metathesis reaction WF₆ + SiH(CH₃)₃ → WHF₅ + SiF(CH₃)₃ in the gas phase; ωB97M-V//ωB97X-D3(BJ) (remark: not checked against measurements; part of the path wasn't followed, so the barrier may be higher); enthalpy of activation at 298 K (singlet pathway, from separated reactants) 79.9 kJ mol⁻¹
gas-phase abstraction Al(CH3CH(CH3)O)(CH3)2 + CH3 → Al(CH3C(CH3)O)(CH3)2 + CH4; ωB97M-V//ωB97X-D3(BJ) (remark: this method missed its lab check on activation energies); ΔH‡(298 K) relative to separated reactants on the doublet surface 29.4 kJ mol⁻¹
gas-phase reaction ReO3Et → ReO3H + C2H4; PBE0-D3(BJ) (remark: not checked against measurements); ΔH‡_298K for a single step 253.1 kJ mol⁻¹; ΔS‡ (298 K, 1 bar), one step -16 J/(mol K)
gas-phase protolysis MoH2Cp2 + HCOOH → MoH2(HCOO)Cp + CpH; r2SCAN-D4//ωB97X-D3(BJ) (remark: the same calculation in ωB97M-V missed its lab check on activation energies); H(TS) − H(separated reactants) at 298 K on the triplet (S = 1) surface 156.7 kJ mol⁻¹
gas-phase reaction AlH2(CH3) → AlH(CH2) + H2; r2SCAN-D4//PBE0-D3(BJ) (remark: the same calculation in ωB97M-V missed its lab check on main-group barriers; the saddle lies below the separated products); activation enthalpy ΔH‡ at 298 K, one step 271.2 kJ mol⁻¹
gas-phase reaction Al(iPr-amd)3 + H2O → Al(OH)(iPr-amd)2 + HiPr-amd, iPr-amd: N,N'-diisopropylacetamidinato; ωB97M-V//PBE0-D3(BJ) (remark: not checked against measurements; the barrier from the reactants' complex may be much higher); single-step enthalpy barrier at 298 K from separated reactants 48.9 kJ mol⁻¹; ΔG^‡ at 298 K, 1 bar for one step, referenced to isolated reactants 96 kJ mol⁻¹; ΔG^‡ at 500 K, 1 bar for one step, referenced to isolated reactants 129 kJ mol⁻¹; ΔG^‡ at 700 K, 1 bar for one step, referenced to isolated reactants 162 kJ mol⁻¹
protolytic elimination of HBr from MoO₂Br₂ + H₂O₂ to form MoO₂(OOH)Br in the gas phase; r2SCAN-D4//ωB97X-D3(BJ) (remark: the same calculation in ωB97M-V missed its lab check on activation energies); enthalpy of activation at 298 K (singlet pathway, from separated reactants) 20.8 kJ mol⁻¹
protolytic elimination of CH₃CHCH₂ from Co(CH₂CHCH₂)(CO)₃ + HCOOH to form Co(HCOO)(CO)₃ in the gas phase; r2SCAN-D4//ωB97X-D3(BJ) (remark: the same calculation in ωB97M-V missed its lab check on activation energies); enthalpy of activation at 298 K (singlet pathway, from separated reactants) 106.6 kJ mol⁻¹
gas-phase reaction SnH3(OEt) → SnH3(OH) + C2H4; r2SCAN-D4//PBE0-D3(BJ) (remark: not checked against measurements); ΔH‡_298K for a single step 237.4 kJ mol⁻¹
gas-phase reaction Ba(Me-amd)2 + H2O → Ba(OH)(Me-amd) + HMe-amd, Me-amd: N,N'-dimethylacetamidinato; r2SCAN-D4//PBE0-D3(BJ) (remark: not checked against measurements; the saddle lies below the separated products; the reactants first form a complex; the barrier from the reactants' complex may be much higher); single-step enthalpy barrier at 298 K from separated reactants -82.9 kJ mol⁻¹
the gas-phase reaction Hf(OtBu)4 + H2S → Hf(OtBu)3(SH) + tBuOH; ωB97M-V//PBE0-D3(BJ) (remark: not checked against measurements; the saddle lies below the separated products; the barrier from the reactants' complex may be much higher); single-step enthalpy barrier at 298 K from separated reactants 6.1 kJ mol⁻¹; ΔG^‡ at 298 K, 1 bar for one step, referenced to isolated reactants 66 kJ mol⁻¹; ΔG^‡ at 500 K, 1 bar for one step, referenced to isolated reactants 107 kJ mol⁻¹; ΔG^‡ at 700 K, 1 bar for one step, referenced to isolated reactants 148 kJ mol⁻¹
gas-phase reaction P(NEt2)3 + NH3 → P(NH2)(NEt2)2 + HNEt2; ωB97M-V//PBE0-D3(BJ) (remark: not checked against measurements; the barrier from the reactants' complex may be much higher); single-step enthalpy barrier at 298 K from separated reactants 210.3 kJ mol⁻¹; ΔG^‡ at 298 K, 1 bar for one step, referenced to isolated reactants 261 kJ mol⁻¹; ΔG^‡ at 500 K, 1 bar for one step, referenced to isolated reactants 294 kJ mol⁻¹; ΔG^‡ at 700 K, 1 bar for one step, referenced to isolated reactants 325 kJ mol⁻¹
gas-phase metathesis of RuCl₄ with SiH₃N(CH₃)₂ to form Ru(N(CH₃)₂)Cl₃ and SiH₃Cl; CCSD(T)//ωB97X-D3(BJ) (ωB97X-V for some structures) (remark: not checked against measurements; a ground state's spin is unsure; its basis overbinds saddles with such heavy atoms, so the barrier is probably too low); enthalpy of activation at 298 K (singlet pathway, from separated reactants) -47.5 kJ mol⁻¹
gas-phase reaction SiMe3Cl + HF → SiMe2FCl + CH4; r2SCAN-D4//PBE0-D3(BJ) (remark: not checked against measurements; the barrier from the reactants' complex may be much higher); single-step enthalpy barrier at 298 K from separated reactants 116.7 kJ mol⁻¹
gas-phase reaction Zr(OEt)4 + H2S → Zr(OEt)3(SH) + EtOH; ωB97M(2)//PBE0-D3(BJ) (remark: not checked against measurements; the saddle lies below the separated products; the barrier from the reactants' complex may be much higher); single-step enthalpy barrier at 298 K from separated reactants 10.5 kJ mol⁻¹
the gas-phase reaction Ti(OEt)4 → TiH(OEt)3 + MeCHO; PBE0-D3(BJ) (remark: not checked against measurements; the saddle lies below the separated products); ΔH‡_298K for a single step 210.2 kJ mol⁻¹; ΔS‡ (298 K, 1 bar), one step -13 J/(mol K)